We ran RPBE ΔSCF on r2SCAN+rVV10 geometries on a surface Cu atom (bonded to 8 Cu, and to C and Al of the adsorbate; 0.2 Å above the adsorbate-free surface's top heavy atom) beside the adsorbed product of the step AlMe3 → AlMe2* + Me* on clean Cu(100) (coverage 0.99 per nm²) (remark: its lab check passed, but had no case like this; the product may have lower forms) and found that its Cu 2p3/2 core-level binding energy (CLBE, Fermi-level reference, aligned to one measured peak) is 932.69 eV and its ΔBE(Cu 2p3/2) vs. the substrate peak is -0.12 eV.